DFT results

compound & symmetry & case & theory & remark & result \\
\hline
Mo$_3$VS$_6$Se$_2$ & P3m1, trigonal & - & rVV10 & - & lattice parameter a 3.251 angstrom; c-axis lattice parameter 24.92 angstrom \\
Sr3InO & Pm-3m & Ga substituting for In, 1 in 8 & BEEF-vdW & doubtful: it includes the strain energy of another functional's geometry & substitution energy 0.3 eV \\
Pb$_2$UCoO$_6$ & Fm-3m, cubic & - & PBEsol+SOC & doubtful & magnetization M 0.1 μB per atom \\
CrMnCoSi & F-43m, cubic & neutral Cr vacancy defect (VCr), 32-atom cell, from the pure elements & SevenNet-l3i5 (machine-learned potential) & - & E$_{form}$ 1.0 eV \\
VMo$_2$TaS$_8$ & Pmm2, orthorhombic & In-for-Mo substitution ($\mathrm{In_{Mo}}$) (site 2 of 2), 1 in 4 & DFT (r2SCAN) & - & electronic DOS in a window of about ±0.4 eV centered on the Fermi energy 0.457 states/eV per atom \\
ZrAu$_3$ & Pmmn, orthorhombic & (100) face, 7.2 Å film & DFT (PBEsol) & - & computed band gap E$_g$ 0.0 eV \\
LaAgCu & C2/m, monoclinic & (110) face, 7.7 Å film & HSEsol & - & work function φ 2.4 eV \\
ordered InGa$_{0.5}$Al$_{0.5}$Se$_3$ & C2/c, monoclinic & (010) face, 8.2 Å film & DFT (PBEsol) & - & computed min. direct gap 0.558 eV \\